Computed values

compound	space group	method	remark	heat of formation [eV/atom]
Ba6NiCu	#163	PBEsol	-	0.03
ZrTi3O8	Cm	optB88-vdW	doubtful: it includes the strain energy of another functional's geometry	-3.48
Pt3Ag2	#139	SevenNet-l3i5 (machine-learned potential)	-	0.01
ordered Cd0.375Zn0.625Se0.5Te0.5	#160	MS2	doubtful: it includes the strain energy of another functional's geometry	-0.46